Simulation summary

- amorphous InGaZnO4 (cooled at 270 K/ps), O atom (bonded to 1 In and 2 Ga; 3.34 Å from the defect) at an O vacancy holding one H (charge +1; as H on metal; the missing O was bonded to 2 In and 2 Ga; nearest metals Ga at 1.8 Å, In at 2.1 Å, Ga at 2.3 Å, In at 2.5 Å and In at 3.6 Å): r2SCAN (remark: such values missed their lab check; a learned potential made the glass) oxygen-17 quadrupolar coupling C_Q 5.67 MHz, EFG asymmetry parameter η 0.19